Compound, Space group, Theory, Calculated density [g/cc]
MnAgOS, "P4/nmm, #129", DFT-r2SCAN, 5.40